Computed values

compound	space group	case	method	formation energy per atom [eV/atom]
SnBiSbTe$_4$	No. 160	atomically thin sheet, number of layers: 1	LDA	-0.2
HfZr$_2$Se$_6$	No. 162	-	PET-OMat-S+D3(BJ) (machine-learned potential)	-1.3
TaNbAsP	No. 44	-	PET-OMAD-S (machine-learned potential)	-0.9
rhombohedral WS$_2$	-	atomically thin sheet, number of layers: 1	SevenNet-0+D3(BJ) (machine-learned potential)	-0.9
AuZnP$_3$	No. 12	-	vdW-DF-C09	0.0
ordered SnS$_{1.75}$Se$_{0.25}$	No. 6	-	PBE+D3(BJ)	-0.5
Al$_4$AsP$_3$O$_{16}$	No. 82	-	MACE-MPA-0 (machine-learned potential)	-2.7
MgCd2Se3	P63mc	-	PBE	-0.8
LaNi2Si	R-3m	-	PBEsol	-0.7
ordered In$_{0.4}$Ga$_{0.6}$P	No. 44	-	PBE	-0.3
ordered Ge$_{0.8}$Si$_{0.2}$	No. 12	-	PET-OMAD-S (machine-learned potential)	0.0
ordered Zn$_{0.75}$Hg$_{0.25}$S	No. 215	-	PBE+D3	-0.7